Computed values

transition-state theory on r²SCAN+rVV10 (no better than guessing on published processes) gives the initial uptake of (cyclopentadienyl)tris(dimethylamido)hafnium after the inhibitor diethyl sulfide (100 Pa; a layer with a one-molecule gap in each cell wherever it stays) on clean Cu(111) surface versus an a-SiO2 surface with 4.1 OH groups per nm² (precursor pressure of 10 Pa) (remark: this method missed its lab check on sticking probabilities; first steps on ideal surfaces, not a film's selectivity; one patch of a glass that a learned potential made; the slab has a lower form; this approach missed its lab check on selectivity; uptake on Cu(111) is rough) an orders of magnitude by which uptake on Cu(111) is faster than on SiO2 at 150 °C of 0.0, an orders of magnitude by which uptake on Cu(111) is faster than on SiO2 at 250 °C of -4.6 and an orders of magnitude by which uptake on Cu(111) is faster than on SiO2 at 350 °C of -0.8.